{"formula": "monoclinic perovskite BiMnO3", "sg": "C2/c", "case": "ferromagnetic order", "xc": "r2SCAN", "DOS within ~0.4 eV of EF [states/eV per atom]": 0.105, "spin polarisation in the vicinity of the Fermi level [%]": 100, "maximum site-projected spin moment [Bohr magnetons]": 4.120, "measured": "BiMnO3 (monoclinic perovskite, C2): ordered moment = 3.2 μB (for Mn, 20 K, neutron powder diffraction)"}
{"formula": "IrMnO4", "sg": "P2_1", "xc": "BEEF-vdW", "remark": "doubtful", "DOS within ~0.4 eV of EF [states/eV per atom]": 0.463, "spin polarisation in the vicinity of the Fermi level [%]": 42.76, "maximum site-projected spin moment [Bohr magnetons]": 2.929}
{"formula": "Pd2Sn", "sg": "Cmc2_1", "xc": "r2SCAN", "DOS within ~0.4 eV of EF [states/eV per atom]": 0.393, "shear modulus (VRH average) [GPa]": 35.26, "VRH-averaged elastic modulus E [GPa]": 97.50, "Poisson's ratio from the Hill-averaged bulk and shear moduli": 0.383, "speed of sound (longitudinal, polycrystalline) [km s⁻¹]": 4.168, "aggregate shear-wave velocity VS [km s⁻¹]": 1.818}
{"formula": "NiSi3Zr2", "sg": "Fmmm", "xc": "LDA", "DOS within ~0.4 eV of EF [states/eV per atom]": 0.285}
{"formula": "Mo2PtSe8V", "sg": "P2/m", "case": "2 GPa", "xc": "GFN1-xTB (tight binding)", "remark": "doubtful: it relaxed to a cell whose proportions differ from the given one's by over 8%", "DOS within ~0.4 eV of EF [states/eV per atom]": 1.181}
{"formula": "In2O5Sr3Te", "sg": "P4/mmm", "xc": "AM05", "DOS within ~0.4 eV of EF [states/eV per atom]": 0.074}
{"formula": "Cr2N4TiV", "sg": "Pm", "xc": "r2SCAN", "remark": "doubtful", "DOS within ~0.4 eV of EF [states/eV per atom]": 0.514, "configurational energy (Pmmm ordering taken as zero) [meV atom⁻¹]": 2.490}
{"formula": "Mg2ScPd9", "sg": "R-3m", "xc": "MS1", "DOS within ~0.4 eV of EF [states/eV per atom]": 0.626}
{"formula": "As4Zr3", "sg": "I-43d", "case": "-2.4% axial strain in the [001] direction", "xc": "LDA", "DOS within ~0.4 eV of EF [states/eV per atom]": 0.279}
{"formula": "VWMoPd", "sg": "P4mm", "case": "P4mm order with 29% unlike pairs", "xc": "r2SCAN", "DOS within ~0.4 eV of EF [states/eV per atom]": 0.660, "configurational energy (I4mm ordering taken as zero) [meV atom⁻¹]": -20.52}
{"formula": "AlAu6Ru", "sg": "P4/mmm", "xc": "TASK", "DOS within ~0.4 eV of EF [states/eV per atom]": 0.468, "maximum site-projected spin moment [Bohr magnetons]": 1.773}
{"formula": "AlB5N3P3", "sg": "Amm2", "xc": "rev-vdW-DF2", "remark": "doubtful", "DOS within ~0.4 eV of EF [states/eV per atom]": 0.184}
{"formula": "Ag12AuCu", "sg": "Cmmm", "xc": "r2SCAN", "DOS within ~0.4 eV of EF [states/eV per atom]": 0.253}
{"formula": "SiY3", "sg": "Pm-3m", "xc": "LDA", "DOS within ~0.4 eV of EF [states/eV per atom]": 1.144}
{"formula": "AgAs3C4", "sg": "Ima2", "xc": "LDA", "DOS within ~0.4 eV of EF [states/eV per atom]": 0.262}
{"formula": "CuMo", "sg": "Pnma", "xc": "HSE06", "DOS within ~0.4 eV of EF [states/eV per atom]": 0.482}